First-principles data

We ran PBEsol on the (100) surface plane of CoNiCu2 in I-4m2, #119 (5.3 Å film) and found that its net moment is 0.57 μB/atom.

When a 2D sheet of ZrVAs2Cl2 in Pm, #6 (2 layers) is calculated with PBE+D3(BJ) (remark: doubtful), the work function is 4.97 eV.